[r2SCAN+rVV10] bare Si(100), with buckled dimers (p(2×2)), surface Si atom (bonded to 3 Si, and to Cl of the adsorbate; 0.5 Å below the adsorbate-free surface's top heavy atom) beside intact adsorbed MoO2Cl2, coverage 0.85 per nm² (remark: at best metastable, as a reacted form is lower): shortest Si–Si bond length = 2.33 Å, maximum Si–Si bond length = 2.41 Å, length of the Si-Cl bond to the adsorbed species = 2.27 Å